We ran r²SCAN on TcIn14MgO24 (space group P1, No. 1) and found that its ρ_calc is 6.83 g/cc, its E_hull (compound itself excluded from the hull) is 13 meV/atom and its E_coh is 4.62 eV/atom. When V7TaAlGd7O32 (space group Fmm2, No. 42) is calculated with HSE (remark: the magnetic order is undecided), the magnetic moment is 0.1 Bohr magnetons per atom. We ran GGA-PBEsol on Al9Co2La (space group P6/mmm, No. 191) and found that its magnetic moment is 0.0 Bohr magnetons per atom. We ran r2SCAN+rVV10 on Ag2K4Se (space group I-42d, No. 122) and found that its compression modulus is 14 GPa. When TaCo2AsO6 (space group R-3, No. 148) is calculated with r2SCAN+U+rVV10 (remark: the magnetic order is undecided), the maximum atomic magnetic moment μ_max is 2.59 Bohr magnetons, the net magnetization is 0.00 T and the energetic preference for ferromagnetism over the lowest-lying alternative ordering is -2 meV per magnetic atom. We ran r²SCAN on PdNiDy3 (space group C2/m, No. 12) and found that its modulus of rigidity is 27 GPa and its Young's modulus (Y) is 70 GPa. We ran HSE on ordered BeSiAs1.5P0.5 (space group C2, No. 5) and found that its valence band complexity factor Nv*K* from HSE06 is 1.5, its HSE06 hole effective mass along the lightest direction is 0.32 m_e, its mh* in the heaviest direction (HSE06) is 0.60 m_e, its minimum same-k energy spacing between the topmost valence band and the next near the valence band maximum in HSE06 is 0.01 eV, its assured p-type complexity factor at the HSE06 level is 1.5 and its assured HSE06 hole DOS effective mass is 0.54 m_e. When SrAl3 (space group Cmcm) is calculated with r²SCAN, the compression modulus is 51 GPa. We ran r²SCAN on ZrAgRbSeS2 (space group P21/m, No. 11) (elements: metals) and found that its lowest energy change on exchanging the positions of two dissimilar atoms is 1.56 eV. We ran r²SCAN on PbK2Si3O9 (space group P63/m, No. 176) and found that its ΔHf is -2.5 eV/atom. We ran HSE on Ac2SiF2 (space group P-3m1) and found that its calculated band gap is 0.7 eV. We ran r²SCAN on Cu2SiO3 (space group P63/m, No. 176) and found that its ρ_calc is 4.33 g/cc, its E_hull (compound itself excluded from the hull) is 163 meV/atom and its E_coh is 5.10 eV/atom. We ran HSE on ZnO (zinc monoxide) (space group I4/m, No. 87) and found that its magnetic moment is 0.0 Bohr magnetons per atom. Measurements on ZnO (P63mc) find a saturation moment per atom of 0.0045 μB (298 K, defect-induced magnetism, 480 nm thick film, maximum versus thickness; bulk is diamagnetic, SQUID magnetometry). We ran r²SCAN on Sn2In2Cu (space group P4bm, No. 100) and found that its volume is 24 Å3/atom. We ran the study of a defect (r2SCAN+rVV10, along one configuration coordinate) on P on S's site in CdZn2Be2S5 (space group C2) and found that its RT width of the acceptor PL band is 0.35 eV and its defect Huang-Rhys factor S is 9.5. We ran r²SCAN on a (001)-oriented surface of NbScSi (space group I4/mmm, No. 139) and found that its E_surf is 1.1 J m⁻².